DFT results

Formula	System	Method	Remark	Result
Si–O scission by 2 HF(aq) in the Si(OH)3-OSiH3 cluster representing SiO2	associative mechanism, 3 additional explicit waters, preformed etchant complex at 1 mol/L	LC-ωPBE-D3(BJ)/SMD//B3LYP-D4	this method missed its lab check	activation free energy at 25 °C (largest rise from the reactants or any earlier minimum) 62.2 kJ mol⁻¹; decadic logarithm of the Eyring–Polanyi rate per bond in s⁻¹ at 25 °C with the pre-formed etchant complex at 1 mol dm⁻³ 1.9
Si(CH3)(OH)2–OH + HF (aqueous Si–O cleavage, low-k organosilicate cluster model)	3 additional explicit water molecules, 1 M etchant, associative mechanism	ωB97M-V/SMD//B3LYP-D4	this method missed its lab check	activation free energy at 25 °C (largest rise from the reactants or any earlier minimum) 73.7 kJ mol⁻¹; log10 of the Eyring rate constant per bond (s⁻¹) at 25 °C and 1 M etchant -0.1; decimal logarithm of the second-order Eyring rate coefficient per bond in dm³ mol⁻¹ s⁻¹ at 25 °C and infinite dilution -0.1
aqueous oxidation of the Si-Si bond of Si(OSiH3)3-SiH3 (a cluster model of silicon under its native oxide) by HO2⁻	3 additional explicit water molecules, 1 M etchant, stepwise oxidation	ωB97M-V/SMD//B3LYP-D4	this method missed its lab check; rough, as its top isn't a saddle	activation free energy at 25 °C (largest rise from the reactants or any earlier minimum) 36.4 kJ mol⁻¹; log10 of the Eyring rate constant per bond (s⁻¹) at 25 °C and 1 M etchant 6.4; decimal logarithm of the second-order Eyring rate coefficient per bond in dm³ mol⁻¹ s⁻¹ at 25 °C and infinite dilution 6.4
Si(CH3)2(OH)–OSi(OH)3 + HF (aqueous Si–O cleavage, low-k organosilicate cluster model)	3 additional explicit water molecules, 1 M etchant, associative mechanism	ωB97M-V/C-PCM//B3LYP-D4	this method missed its lab check	activation free energy at 25 °C (largest rise from the reactants or any earlier minimum) 93.1 kJ mol⁻¹; log10 of the Eyring rate constant per bond (s⁻¹) at 25 °C and 1 M etchant -3.5
aqueous Si-N bond scission in Si(NH2)2F-NH2 (a cluster representing silicon nitride) by HF in the presence of H3O⁺	associative mechanism, 3 additional explicit waters, preformed etchant complex at 1 mol/L	DLPNO-CCSD(T)/CBS//B3LYP-D4 plus ωB97M-V/SMD solvation	this method missed its lab check; a lower path may exist; ωB97M-V's Si-N barriers are far below those from measured etch rates	activation free energy at 25 °C (largest rise from the reactants or any earlier minimum) 51.4 kJ mol⁻¹; decadic logarithm of the Eyring–Polanyi rate per bond in s⁻¹ at 25 °C with the pre-formed etchant complex at 1 mol dm⁻³ 3.8
aqueous cleavage of the Si-H bond of SiH-H on an edge of a ten-atom cage cut from silicon and capped with H, as on a (100) face (a cluster model of silicon) by OH⁻	3 additional explicit water molecules, 1 M etchant, associative mechanism	LC-ωPBE-D3(BJ)/SMD//B3LYP-D4	this method missed its lab check	activation free energy at 25 °C (largest rise from the reactants or any earlier minimum) 73.9 kJ mol⁻¹; log10 of the Eyring rate constant per bond (s⁻¹) at 25 °C and 1 M etchant -0.1
Si(OSiH3)2(CH3)–OSiH3 + NH3 (aqueous Si–O cleavage, low-k organosilicate cluster model)	3 additional explicit water molecules, 1 M etchant, associative mechanism	PBE0-D3(BJ)/SMD//B3LYP-D4	this method missed its lab check	activation free energy at 25 °C (largest rise from the reactants or any earlier minimum) 131.8 kJ mol⁻¹; log10 of the Eyring rate constant per bond (s⁻¹) at 25 °C and 1 M etchant -10.3
the aqueous cleavage of the Si-Si bond of Si(SiH3)(PH2)(OH)-SiH3 (a cluster model of silicon with phosphorus) by F⁻	3 further explicit waters, etchant at 1 mol/L, an alternative to the lowest path found, associative path	ωB97M-V/SMD//B3LYP-D4	this method missed its lab check	activation free energy at 25 °C (largest rise from the reactants or any earlier minimum) 65.9 kJ mol⁻¹
Si–N bond rupture upon HF attack on the silicon nitride model compound SiH(OH)2-NHSiH3 in aqueous media	3 additional explicit water molecules, 1 M etchant, associative mechanism	PBE0-D3(BJ)/SMD//B3LYP-D4	this method missed its lab check; ωB97M-V's Si-N barriers are far below those from measured etch rates	activation free energy at 25 °C (largest rise from the reactants or any earlier minimum) 52.8 kJ mol⁻¹; log10 of the Eyring rate constant per bond (s⁻¹) at 25 °C and 1 M etchant 3.5
aqueous In-O scission with F⁻ as the etching species (In(OH)2(H2O)-OIn(OH)2(H2O) cluster for In2O3)	explicit solvation by 3 further H2O, 1 mol dm⁻³ etchant, mechanism in which the metal first coordinates the new ligand	PBE0-D3(BJ)/SMD//B3LYP-D4	this method missed its lab check; the metal has fewer neighbors than in many solids, so may react far more easily than its film; the metal may hold too few waters; ωB97M-V's barriers on metals are below measured ones; forms with a further bridge, which can be much lower, were left out	activation free energy at 25 °C (largest rise from the reactants or any earlier minimum) 31.2 kJ mol⁻¹; log10 of the Eyring rate constant per bond (s⁻¹) at 25 °C and 1 M etchant 7.3
Si nitride Si-N bond cleavage by F⁻ (Si(NH2)2F-NHSiH3 cluster, water as solvent)	2 added explicit waters, c(etchant) = 1 mol/L, associative path instead of the lowest path located	r2SCAN-D4/SMD//B3LYP-D4	this method missed its lab check; ωB97M-V's Si-N barriers are far below those from measured etch rates	activation free energy at 25 °C (largest rise from the reactants or any earlier minimum) 77.4 kJ mol⁻¹
aqueous cleavage of the Si-O bond of Si(CH2SiH3)(OH)2-OSiH3 (a cluster model of a low-k film or a silane's monolayer) by HF with H3O⁺	associative mechanism, 3 additional explicit waters, preformed etchant complex at 1 mol/L	LC-ωPBE-D3(BJ)/SMD//B3LYP-D4	this method missed its lab check	activation free energy at 25 °C (largest rise from the reactants or any earlier minimum) 77.0 kJ mol⁻¹; decadic logarithm of the Eyring–Polanyi rate per bond in s⁻¹ at 25 °C with the pre-formed etchant complex at 1 mol dm⁻³ -0.7
Si–N bond rupture upon H3PO4 attack on the silicon nitride model compound SiF3-NHSiH3 in aqueous media	3 added explicit waters, c(etchant) = 1 mol/L, associative path instead of the lowest path located	r2SCAN-D4/SMD//B3LYP-D4	this method missed its lab check; rough, as a constrained structure stands in for a saddle; ωB97M-V's Si-N barriers are far below those from measured etch rates	activation free energy at 25 °C (largest rise from the reactants or any earlier minimum) 43.7 kJ mol⁻¹
the aqueous cleavage of the Si-O bond of Si(OH)2-O in the ring Si(OH)2O(SiH2O)4 (a cluster model of SiO2) by water (helped by H3PO4)	3 further explicit waters, etchant at 1 mol/L, an alternative to the lowest path found, associative path	ωB97M-V/C-PCM//B3LYP-D4	this method missed its lab check	activation free energy at 25 °C (largest rise from the reactants or any earlier minimum) 96.6 kJ mol⁻¹
aqueous cleavage of the Si-Si bond of SiF-Si under the dimer of a nine-atom cage cut from Si(100) and capped with H (a cluster model of silicon) by HF	3 additional explicit water molecules, 1 M etchant, associative mechanism	ωB97M-V/C-PCM//B3LYP-D4	this method missed its lab check	activation free energy at 25 °C (largest rise from the reactants or any earlier minimum) 96.7 kJ mol⁻¹; log10 of the Eyring rate constant per bond (s⁻¹) at 25 °C and 1 M etchant -4.1
reaction of aqueous NH3 with SiH(SiH3)2-H (a cluster model of silicon) that breaks the Si-H bond	with 3 extra explicit water molecules and 1 M etchant, via a direct route with no adduct, other than the lowest route identified	LC-ωPBE-D3(BJ)/SMD//B3LYP-D4	this method missed its lab check	activation free energy at 25 °C (largest rise from the reactants or any earlier minimum) 164.4 kJ mol⁻¹
aqueous cleavage of the Si-O bond of Si(C3H7)(OH)2-OSiH3 (a cluster model of a low-k film or a silane's monolayer) by water (helped by H3PO4)	3 additional explicit water molecules, 1 M etchant, associative mechanism	PBE0-D3(BJ)/SMD//B3LYP-D4	this method missed its lab check	activation free energy at 25 °C (largest rise from the reactants or any earlier minimum) 91.4 kJ mol⁻¹; log10 of the Eyring rate constant per bond (s⁻¹) at 25 °C and 1 M etchant -3.2
aqueous cleavage of the Ge-H bond of GeH(GeH3)2-H (a cluster model of germanium) by HF with H3O⁺	direct mechanism with no adduct intermediate, 3 additional explicit waters, preformed etchant complex at 1 mol/L	LC-ωPBE-D3(BJ)/SMD//B3LYP-D4	this method missed its lab check; ωB97M-V's barriers for Ge and SiGe are far above those from measured etch rates	activation free energy at 25 °C (largest rise from the reactants or any earlier minimum) 135.3 kJ mol⁻¹; decadic logarithm of the Eyring–Polanyi rate per bond in s⁻¹ at 25 °C with the pre-formed etchant complex at 1 mol dm⁻³ -10.9
Ge–Ge oxidation in GeH2(OH)–GeH3 (Ge cluster model) by CH3CO3H(aq)	3 additional explicit water molecules, 1 M etchant, stepwise oxidation	ωB97M-V/SMD//B3LYP-D4	this method missed its lab check; B3LYP-D4 and ωB97M-V disagree, so the saddle may be misplaced; probably too high, as this functional overestimates saddles with a long O-O bond; ωB97M-V's barriers for Ge and SiGe are far above those from measured etch rates	activation free energy at 25 °C (largest rise from the reactants or any earlier minimum) 109.7 kJ mol⁻¹; log10 of the Eyring rate constant per bond (s⁻¹) at 25 °C and 1 M etchant -6.4; decimal logarithm of the second-order Eyring rate coefficient per bond in dm³ mol⁻¹ s⁻¹ at 25 °C and infinite dilution -6.4
hydrolysis of the Ge–Si bond in the SiGe cluster model GeH2(OH)-SiH3 by H2O in aqueous solution	3 additional explicit water molecules, pure water, direct pathway without an adduct	ωB97M-V/SMD//B3LYP-D4	this method missed its lab check; ωB97M-V's barriers for Ge and SiGe are far above those from measured etch rates	activation free energy at 25 °C (largest rise from the reactants or any earlier minimum) 168.4 kJ mol⁻¹; log10(k_Eyring/s⁻¹) per bond at 25 °C in pure water -16.7
HBr-induced splitting of Hf(OH)3-OHf(OH)3 (HfO2 model cluster) at its Hf–O bond under aqueous conditions	3 extra explicit H2O, [preassociated etchant] = 1 M, via initial coordination of the entering group to the metal	ωB97M-V/SMD//B3LYP-D4	this method missed its lab check; the metal has fewer neighbors than in many solids, so may react far more easily than its film; the metal may hold too few waters; ωB97M-V's barriers on metals are below measured ones; forms with a further bridge, which can be much lower, were left out	activation free energy at 25 °C (largest rise from the reactants or any earlier minimum) 58.7 kJ mol⁻¹; decadic logarithm of the Eyring–Polanyi rate per bond in s⁻¹ at 25 °C with the pre-formed etchant complex at 1 mol dm⁻³ 2.5
aqueous cleavage of the Si-C bond of Si(OH)3-CH2Cl (a cluster model of a low-k film, as made or after a plasma) by F⁻	3 additional explicit water molecules, 1 M etchant, associative mechanism	DLPNO-CCSD(T)/CBS//B3LYP-D4 plus ωB97M-V/SMD solvation	this method missed its lab check	activation free energy at 25 °C (largest rise from the reactants or any earlier minimum) 123.1 kJ mol⁻¹; log10 of the Eyring rate constant per bond (s⁻¹) at 25 °C and 1 M etchant -8.8
the aqueous cleavage of the Si-N bond of Si(NH2)3-N(SiH3)2 (a cluster model of silicon nitride) by HF with H3O⁺	3 further explicit waters, etchant at 1 mol/L, its parts already together, associative path	PBE0-D3(BJ)/SMD//B3LYP-D4	this method missed its lab check; probably overstates the barrier, as another protonated group would leave first; ωB97M-V's Si-N barriers are far below those from measured etch rates	activation free energy at 25 °C (largest rise from the reactants or any earlier minimum) 75.9 kJ mol⁻¹; decadic logarithm of the Eyring–Polanyi rate per bond in s⁻¹ at 25 °C with the pre-formed etchant complex at 1 mol dm⁻³ -0.5
the aqueous cleavage of the Si-C bond of Si(OH)3-C2H5 (a cluster model of a low-k film, as made or after a plasma) by water	3 further explicit waters, in pure water, an alternative to the lowest path found, direct path with no adduct	PBE0-D3(BJ)/SMD//B3LYP-D4	this method missed its lab check	activation free energy at 25 °C (largest rise from the reactants or any earlier minimum) 200.0 kJ mol⁻¹
hydrolytic cleavage of the silicon–oxygen bond of the SiO2 model compound SiF3-OSi(OH)3 facilitated by aqueous H2SO4	associative mechanism, 3 additional explicit waters, preformed etchant complex at 1 mol/L	ωB97M-V/SMD//B3LYP-D4	this method missed its lab check	activation free energy at 25 °C (largest rise from the reactants or any earlier minimum) 46.3 kJ mol⁻¹; decadic logarithm of the Eyring–Polanyi rate per bond in s⁻¹ at 25 °C with the pre-formed etchant complex at 1 mol dm⁻³ 4.7
NH3-induced splitting of Sn(OH)3-OSn(OH)3 (SnO2 model cluster) at its Sn–O bond under aqueous conditions	explicit solvation by 3 further H2O, 1 mol dm⁻³ etchant, mechanism in which the metal first coordinates the new ligand	PBE0-D3(BJ)/SMD//B3LYP-D4	this method missed its lab check; the metal has fewer neighbors than in many solids, so may react far more easily than its film; the metal may hold too few waters; ωB97M-V's barriers on metals are below measured ones; forms with a further bridge, which can be much lower, were left out	activation free energy at 25 °C (largest rise from the reactants or any earlier minimum) 52.6 kJ mol⁻¹; log10 of the Eyring rate constant per bond (s⁻¹) at 25 °C and 1 M etchant 3.6
aqueous cleavage of the B-O bond of B(OH)2-OSi(OH)3 (a cluster model of borosilicate glass) by water (helped by F⁻)	3 additional explicit water molecules, 1 M etchant, associative mechanism	PBE0-D3(BJ)/SMD//B3LYP-D4	this method missed its lab check	activation free energy at 25 °C (largest rise from the reactants or any earlier minimum) 42.2 kJ mol⁻¹; log10 of the Eyring rate constant per bond (s⁻¹) at 25 °C and 1 M etchant 5.4
aqueous reaction Si(NHSiH3)2(OH)-NHSiH3 + HF2⁻ (Si–N scission, SiN_x cluster model)	3 added explicit waters, c(etchant) = 1 mol/L, associative path instead of the lowest path located	r2SCAN-D4/SMD//B3LYP-D4	this method missed its lab check; ωB97M-V's Si-N barriers are far below those from measured etch rates	activation free energy at 25 °C (largest rise from the reactants or any earlier minimum) 59.8 kJ mol⁻¹
Si–O bond cleavage in SiH3–OSiH3 (HSQ cluster model) by HF in aqueous solution	3 additional explicit water molecules, 1 M etchant, associative mechanism	ωB97M-V/C-PCM//B3LYP-D4	this method missed its lab check	activation free energy at 25 °C (largest rise from the reactants or any earlier minimum) 62.7 kJ mol⁻¹; log10 of the Eyring rate constant per bond (s⁻¹) at 25 °C and 1 M etchant 1.8
hydrolytic Si–O bond scission by H3O⁺ in aqueous acid for silicon oxynitride modeled as the Si(NHSiH3)(OSiH3)(OH)-OSiH3 cluster	3 additional explicit water molecules, 1 M etchant, associative mechanism	PBE0-D3(BJ)/SMD//B3LYP-D4	this method missed its lab check	activation free energy at 25 °C (largest rise from the reactants or any earlier minimum) 62.3 kJ mol⁻¹; log10 of the Eyring rate constant per bond (s⁻¹) at 25 °C and 1 M etchant 1.9
H2SO4-induced splitting of Si(OSiH3)(OH)2-OSiH3 (SiO2 model cluster) at its Si–O bond under aqueous conditions	associative mechanism, 3 additional explicit waters, preformed etchant complex at 1 mol/L	LC-ωPBE-D3(BJ)/SMD//B3LYP-D4	this method missed its lab check	activation free energy at 25 °C (largest rise from the reactants or any earlier minimum) 72.1 kJ mol⁻¹; decadic logarithm of the Eyring–Polanyi rate per bond in s⁻¹ at 25 °C with the pre-formed etchant complex at 1 mol dm⁻³ 0.2
the aqueous oxidation of the Si-Si bond of SiH-Si across the dimer of a nine-atom cage cut from Si(100) and capped with H (a cluster model of silicon) by HO2⁻	3 further explicit waters, etchant at 1 mol/L, multistep oxidation	LC-ωPBE-D3(BJ)/SMD//B3LYP-D4	this method missed its lab check	activation free energy at 25 °C (largest rise from the reactants or any earlier minimum) 69.0 kJ mol⁻¹; log10 of the Eyring rate constant per bond (s⁻¹) at 25 °C and 1 M etchant 0.7